{"compound": "[Sn(C3H2O4)2]2− in water", "system": "seesaw, singlet, ligand bound by 4 carboxyl O; ligand, in any protonation state: malonate", "method": "ωB97M-V/SMD//B3LYP-D4 with no outer waters", "lowest Wiberg bond order from Sn to the ligand's carboxyl O": 0.32, "highest Wiberg bond order from Sn to the ligand's carboxyl O": 0.42}